Computed values

crystal  space group  case  functional  remark  result
dissociative ionization of the gas-phase tetrahydrofuran adduct MoO2Cl2·thf by electron impact into O⁺, neutral MoOCl2·thf and 2 electrons  -  thf: tetrahydrofuran  r2SCAN-D4//ωB97X-D3(BJ)  not checked against measurements; a ground state's spin is unsure  thermochemical threshold energy at 0 K 19.65 eV
hexagonal Pd2Si (palladium silicide)  #189  Mn_Si center, energetically preferred site among the inequivalent ones  optB86b-vdW on r2SCAN geometries  not checked against measurements  solution energy (against bulk Mn and bulk Si) 1.63 eV
F_O in amorphous In-Ga-Zn-O (In:Ga:Zn = 10:1:1)  -  original O-site coordination: 1 Ga + 3 In at 1.86, 2.18, 2.24 and 2.28 Å, respectively  DD-PBE0  a learned potential made the glass; not checked against measurements; one site in one model; includes a lasting rearrangement of the glass  Fermi level, counted upwards from the conduction band minimum, at which the ion takes two electrons and parts into a neutral O vacancy and a distant ion (charge +1) 0.41 eV
bare α-quartz SiO2(0001), closed by siloxane bridges  -  band of the symmetric C-H stretch of CH3 bonded to N (2 modes per cell) at the reacting site after the step SiMe3(NMe2) → SiMe3* + NMe2*, 1.4 nm² cell  DFT (PBEsol)  the product may have lower forms  mean length of the stretching bonds 1.109 Å
amorphous oxide with a metal composition of In:Ga:Zn = 3:2:1  -  Ga atom (bonded to 4 O; 2.94 Å from the defect) at an O vacancy (charge +2; the missing O was bonded to 1 In and 2 Ga; nearest metals Ga at 1.7 Å, In at 2.4 Å, Ga at 2.9 Å, Ga at 3.0 Å and In at 3.4 Å)  HSE06 on r2SCAN geometries  such values missed their lab check; a learned potential made the glass; includes a lasting rearrangement of the glass; the sign means little, as η is near 1  quadrupole coupling C_Q of ⁷¹Ga -13.3 MHz
3/4-ML Cl-covered GaN(0001) (ML = one Cl per top Ga)  -  etch step *GaCl + HCl(g) → *GaCl-Cl + H (on 1 N), where Cl is shared with Ga and Ga (HCl splitting its H-Cl bond), starting geometry around one Ga atom: Ga-N bonds of 1.94, 1.95 and 1.97 Å, Ga-Cl bond of 2.17 Å, in a cell of 1.05 nm²  r2SCAN+rVV10  the polar slab has an unscreened field; the saddle covers only a later part of the step  Ga-Cl distance at the transition state (a bond that the reaction forms) 2.98 Å; Cl-H distance at the transition state (a bond that the reaction breaks) 1.51 Å; lower bound on the transition state's imaginary frequency 921 cm-1
hexagonal La2O3  P-3m1  Cr on La's site, charge -2, spin 5/2, about C1 symmetry, nucleus: O with 1 Cr at 2.03 Å and 3 La at 2.35 to 2.43 Å, 2.03 Å from the atom with the most spin, mean of 2 alike  hybrid DFT (HSE06)  this charge is never the stable one; the ground state is unsure  principal ¹⁷O hyperfine value (smallest in size) 0.77 MHz; principal ¹⁷O hyperfine value (middle in size) -0.85 MHz; principal ¹⁷O hyperfine value (largest in size) 3.28 MHz; core-polarization part of the isotropic ¹⁷O hyperfine coupling 0.12 MHz
Ga7AlAs8  F-43m  interstitial O, an ordered alloy  DD-RSH-CAM  a lower state may be missing; a further charge may be stable; this method missed its lab check  highest stable charge 0.00 e; lowest stable charge -2 e
Al(acac) adsorbed on Al-terminated NiAl(100)  -  acac: acetylacetonate  optB88-vdW//rev-vdW-DF2  the same calculation in rev-vdW-DF2 missed its lab check  formation energy (against Al(s), CH4(g), H2O(g) and H2(g)) 1.51 eV
a Ga dangling bond (backed by three N) near the interface of SiO2 on the polar faces of Al0.25Ga0.75N  -  0.6 Å into the Al0.25Ga0.75N from interface 1, the metal face, (0001), of Al0.25Ga0.75N against SiO2, total charge 0, reaction: among the atoms of Ga• + H2S, a step that breaks Ga-O and S-H and forms Al-S, Ga-O and O-H  LC-ωPBE  one path at one site in one model; not checked against measurements  reaction energy (final less initial state) -0.06 eV
orthorhombic Cu3Al  #59  free-standing (010) slab, 0.64 nm thick,, 5 atomic planes, both surfaces terminated by mixed Al-Cu layers, b longer than a, at 300 K, conduction along [100]  PBEsol on rescaled r2SCAN geometries  not checked against measurements  ballistic conductance per width 9.47 G₀/nm; ballistic conductance per cross-sectional area 1.14 ×10¹⁵ S/m²; ratio to the bulk's ballistic conductance per area 1.08; ratio to the bulk's conductivity (at the same constant relaxation time) 0.906
reconstructed clean m-HfO2(001) surface, subsequently with O exchanged for 2 F (0.9 per nm²)  -  recoil ejection of Hf from the surface, kick along the outward normal to the Hf atom, which has 5 Hf-O and 1 Hf-F bonds to the surface and lies 1.20 Å below the highest atom, 1.06 nm² cell at 0 K, one trajectory after a recoil of 18.36 eV, the departing fragment being the kicked atoms with any ligands that hung on them, less any that have broken away  r2SCAN molecular dynamics  -  rise of the departing fragment (at 115.26 fs) 3.53 Å; rise of the departing fragment (at 145.26 fs) 4.01 Å; rise of the departing fragment (at 180.13 fs) 4.51 Å; rise of the departing fragment (at 219.9 fs) 5.02 Å
corundum (alumina)  -  Mg_Al-C_Al complex, charge +1, spin 1/2, about C1 symmetry, nucleus: O with 3 Al at 1.77 to 1.87 Å, 2.61 Å from the atom with the most spin  PBEsol on HSE06 geometries  -  isotropic ¹⁷O hyperfine coupling a -6.64 MHz; axial ¹⁷O hyperfine coupling b (A∥ = a + 2b) -9.95 MHz; quadrupole coupling eQVzz/h of ¹⁷O 3.68 MHz; net spin on the atom (in its Voronoi cell) 0.061 electrons
an extra H atom in amorphous Ta50C25N25  -  in one cell, at the most stable site, with nearby atoms Ta 1.95, Ta 1.96, C 2.51 Å away  DFT (r2SCAN)  a learned potential made the glass  vibrational frequency of H in the fixed host (lowest of three modes) 603 cm⁻¹; vibrational frequency of H in the fixed host (middle of three modes) 1006 cm⁻¹; vibrational frequency of H in the fixed host (highest of three modes) 1320 cm⁻¹
second intermediate in the aqueous cleavage of the Ge-Ge bond of GeH2(OH)-GeH3 (a cluster model of germanium) by F⁻ with NH4⁺  -  3 further explicit waters, etchant at 1 mol/L, its parts already together, associative path; at this point: with the bond broken and a new group on the center  B3LYP-D4/C-PCM  -  Ge-Ge distance (bond to the leaving group) 4.326 Å; Ge-F distance (new bond) 1.811 Å; angle between the new bond and the bond to the leaving group 84 degrees
the reaction HCO* → CH* + O* on Rh(100)  -  -  r2SCAN+rVV10//rev-vdW-DF2  the same calculation in rev-vdW-DF2 missed its lab check  activation barrier from the adsorbed reactant 1.10 eV
clean (111) surface of Cu  -  reaction C5H5* → C5H4* + H* (ligand's decomposition on a metal; following CpH → C5H5* + H), 0.88 nm² surface cell  r2SCAN+rVV10  -  activation barrier 1.88 eV; reverse barrier 0.80 eV
H interstitial in amorphous Ga-Zn-O (Ga:Zn = 2:1)  -  E_F = E_CBM, μ = ½E(H2)  hybrid DFT (HSE06)  a learned potential made the glass; the activation energy is too high, to judge by measurements  standard deviation over samples of the lowest formation energy plus long-range migration barrier (charge +1) 0.19 eV
hexagonal ZrB2 (zirconium diboride)  #191  Bi_Zr center, element-rich limits at μ_i = μ_i(pure element) or where a vacancy formation energy reaches zero, other compounds neglected  RPBE on r2SCAN geometries  not checked against measurements; may not be converged with the cell's size  solution energy (Zr-rich, Bi from bulk Bi) 7.99 eV; solution energy (B-rich, Bi from bulk Bi) 5.00 eV
bixbyite yttrium oxide  -  V_Y center, on Y bonded to 6 O at 2.28 Å on average, magnetization 2 μB per cell at charge +1 and 1 μB per cell at charge 0  hybrid DFT (HSE06)  from an extrapolated curve; such barriers missed their lab check, and real ones can be far lower  classical capture barrier from the configuration-coordinate curves (electron capture at charge +1) 2.45 eV
cubic BN (boron nitride)  #216  V_N-Mg_B complex, Q = -1, S = 1/2, point group ~Cs  PBEsol on HSE06 geometries  -  net spin on all the B atoms 0.76 electrons; net spin on all the Mg atoms 0.08 electrons; net spin on all the N atoms 0.16 electrons
second transition state (TS2) on the pathway in which HF2⁻ attacks Ti(OH)F2-OTi(OH)3 (a cluster representing TiO2) in water and breaks its Ti–O bond  -  3 further explicit waters, etchant at 1 mol/L, a path on which the metal first binds the new group; at this point: Ti-F forms  B3LYP-D4/C-PCM  -  Ti-O distance (bond to the leaving group) 1.853 Å; magnitude of the imaginary frequency 87 cm-1; Ti-F distance (forming bond) 3.129 Å; angle between the forming bond and the bond to the leaving group 72 degrees
amorphous oxide with a metal composition of In:Ga:Zn = 1:1:2  -  O atom (bonded to 1 In, 1 Ga and 1 Zn at 1.96 to 2.06 Å), non-defective cell, melt-quench realization 8  DFT (r2SCAN)  such values missed their lab check; a learned potential made the glass  quadrupole coupling C_Q of ¹⁷O -3.67 MHz; field-gradient asymmetry η 0.79
Si(100)-(2×1)-H phase with all dimers doubly occupied as H–Si–Si–H  -  band of the symmetric stretch of H bonded to two B (the higher in wavenumber of 2 such; one mode per cell) at the reacting site after the step Si-H* + B2H6 → Si-B2H5* + H2, cell area 1.2 nm²  r2SCAN+rVV10  the product may have lower forms  harmonic wavenumber 2156 cm-1; harmonic wavenumber with D in place of H 1533 cm-1
β-Si3N4 (0001) slab with 6.0 surface NH2 and 6.0 surface NH per square nanometer  -  etch step (*N)2(*NH)Si(NH2) + HF(g) + H2O(g) → (*N)2SiF(NH2)···*NH2 + H2O(g) (HF adding across the Si-N back bond (to *NH), with H2O as the proton's relay), 1.50 nm² surface cell  ωB97M-V//r2SCAN+rVV10  not checked against measurements  co-adsorption energy of both molecules before reaction (negative if bound) -1.31 eV; reaction energy (from the separated reactants to the separated products) 0.69 eV; reaction energy (from the separated reactants to the separated products, at the best site found) 0.33 eV; reaction energy (from the separated reactants to the adsorbed products, before desorption) 0.03 eV
3C-silicon carbide  -  H_i-V_C complex, 3C polytype, charge +1, Cs but nearly C2v symmetry, local vibrational mode: the highest of 2, mainly a stretch of Si-H  HSE06 at r2SCAN's lattice  rough, as the stretch pulls hard on its neighbours  harmonic wavenumber (90-site cell, one k-point) 1481 cm-1
monoclinic zirconia  #14  Ge_Zr-Cl_O complex, defect charge -1, O site with CN = 3, host d(O–Zr) = 2.05–2.16 Å  DFT (r2SCAN)  such values missed their lab check, which had only other elements  initial-state Zr 3d binding-energy shift from the perfect crystal (one atom 3.1 Å from the defect's centre) -0.07 eV; initial-state Zr 3d binding-energy shift from the perfect crystal (one atom 3.2 Å from the defect's centre) -0.30 eV; initial-state Zr 3d binding-energy shift from the perfect crystal (one atom 3.4 Å from the defect's centre) -0.14 eV; initial-state Zr 3d binding-energy shift from the perfect crystal (one atom 4.3 Å from the defect's centre) -0.21 eV
Be  P63/mmc  in tension along [10-10], other stresses relaxed  DFT (r2SCAN)  -  transverse strain (along [-12-10], at 1% tensile strain) -0.1 %; transverse strain (along [-12-10], at 2.5% tensile strain) -0.2 %; transverse strain (along [-12-10], at 5% tensile strain) -0.2 %; transverse strain (along [-12-10], at 7.5% tensile strain) -0.2 %; transverse strain (along [-12-10], at 10% tensile strain) 0.0 %; transverse strain (along [-12-10], at 12.5% tensile strain) 0.0 %
gas-phase insertion transition state [SiCl(CH3)3···SiF2]‡ leading to CH3SiCl(CH3)SiF2CH3  -  S = 0 pathway  ωB97X-D3(BJ)  -  Si-C distance (breaking bond) 2.15 Å; Si-C Mayer bond order (breaking bond) 0.58; Si-Si distance (forming bond) 2.35 Å; Si-Si Mayer bond order (forming bond) 0.85; Si-C distance (forming bond) 2.20 Å; Si-C Mayer bond order (forming bond) 0.55
dissociation of adsorbed CH3CH2OH into adsorbed CH2CH2OH and H on PF3-precovered Mo(110) (3.6 PF3 per nm²)  -  surface cell area 1.12 nm²  optB88-vdW//rev-vdW-DF2  not checked against measurements  reaction energy (each species adsorbed separately) -0.44 eV
zinc-blende indium phosphide  #216  H_i-V_P complex, charge 0, C2v symmetry, local vibrational mode: the highest of 3, an asymmetric In-H-In stretch  DFT (r2SCAN)  the cell may be too small; may depend on the cell's size and k-points; rough, as the stretch pulls hard on its neighbours  harmonic wavenumber 932 cm-1; harmonic wavenumber (D in place of the defect's H) 663 cm-1
one Sc atom on free-standing monolayer GaSe with one Se vacancy in the upper face  -  where it lands from above  r2SCAN+rVV10  this method missed its lab check  height above the sheet's mid-plane 2.94 Å